Computed values

Within rev-vdW-DF2//r2SCAN+rVV10, the reaction OH* + AcOH → OAc* + H2O (surface group's replacement) on hydroxylated wurtzite ZnO(0001) (5.6 bridging OH nm⁻²) (1.08 nm² cell) (remark: not checked against measurements; no saddle was found; the polar slab has an unscreened field; the product isn't quite the equation's) is found to have an E_a,overall incl. desorption (largest energy increase from any state to a later one) of 1.08 eV.